compound	space group	system	method	result
trigonal selenium	P3₁21	antimony at a substitutional site (Sb_Se), 1/27 substitution	r2SCAN+D3(BJ)	lattice constant a 4.260 Å; lattice constant c 5.075 Å; mean distance from the doped site to its 2 nearest neighbours 2.627 Å; change in volume per atom -1.775 %
Mo₂SeS₃	-	ultrathin sheet	DFT-HSE06	theoretical widest gap near the Fermi level 2.240 eV; theoretical gap between filled and empty levels 2.240 eV